Computed values

With HSE06@PBE, we obtain for a 2D form of monoclinic ordered Sb2Se1.5Te1.5 (Cm) (1 layer thick) a calculated bandgap of 1.0 eV. Measurements on bulk Sb2Se1.5Te1.5 (alloy) find an optical gap of 0.09 eV (optical properties).

Calculations on the (10-10) face of hexagonal NbCu2 (P6/mmm) (d_slab = 11.0 Å) with N12 yield a DOS within ~0.2 eV of EF of 0.705 states/eV per atom.

Calculations on trigonal SrCoO6At (P312) with r²SCAN yield an E_f of -1.3 eV atom⁻¹.

With r²SCAN, we obtain for the (110) face of orthorhombic CrCoB (Fmmm) (d_slab = 7.1 Å) (remark: doubtful) a magnetization M of 0.6 μB per atom.

Calculations on monoclinic Sn5Se5S (C2/m) with r²SCAN yield a cell length a of 13.04 Å, a b-axis length of 5.809 Å, a unit-cell edge length c of 8.269 Å, a calculated density of 5.712 g/cm3, a mean nearest-neighbour distance of 2.845 Å and an angle between the a and c axes of the conventional cell of 108.7 °.

With vdW-DF, we obtain for orthorhombic Zr2BN (Cmcm) a DOS within ~0.2 eV of EF of 0.300 states/eV per atom.

With LDA, we obtain for rhombohedral KAlC2O6 (R-3) a calculated largest spacing between adjacent energy levels near the Fermi level of 4.598 eV and a calculated HOMO-LUMO energy gap ΔEHL of 4.598 eV.

With HSE, we obtain for the (010) face of monoclinic Mg2TaN3 (C2/m) (d_slab = 4.6 Å) (remark: doubtful: it includes the strain energy of another functional's geometry) a surface energy γ of 3.8 J m⁻².

With HSE, we obtain for the point defect Ag_Ge in chalcopyrite CdGeP2 (site fraction 1/8) a calculated largest spacing between adjacent energy levels near the Fermi level of 1.165 eV and a calculated HOMO-LUMO energy gap ΔEHL of 0.000 eV. In experiments on undoped CdGeP2 (chalcopyrite, I-42d), the band gap is 1.8 eV (298 K).

With GGA-PBEsol, we obtain for monoclinic BaScAgSe3 (P21/m) a mean atomic volume of 25 Å3/atom.

With GGA-PBEsol, we obtain for a sheet of TiMo4S8Se2 (remark: doubtful) an electron affinity χ of 5.6 eV.

Calculations on a (010) film of Mn5Fe (about 11 Å thick, with Cr for the outermost Mn) with GGA-PBEsol (remark: doubtful) yield a DOS within ~0.2 eV of EF of 1.171 states/eV per atom, a spin polarization near the Fermi level of 4.79 % and a maximum site-projected spin moment of 1.960 μB.

With SevenNet-0 (machine-learned potential), we obtain for monoclinic In2Al2Se3S (Cm) (remark: doubtful: the cell and its end members may not have kept one structure) a ΔE_mix vs. C2/m InAlS2 and C2/m InAlSe2 of -2.144 meV/atom.

Calculations on Sc4InC2S (P-6m2) with r2SCAN+rVV10 yield a DOS within ~0.4 eV of EF of 0.272 states/eV per atom.

With r²SCAN, we obtain for the neutral point defect Va_C (site 1 of 2) in monoclinic ZrTi5C6 (C2/m) (calculated in a cell of 36 atoms) a DOS within ~0.4 eV of EF of 0.191 states/eV per atom.

Calculations on monoclinic ordered Sr0.2Ca0.8O (C2/m) with r2SCAN+D3(BJ)-ATM yield a calculated bandgap of 4.1 eV.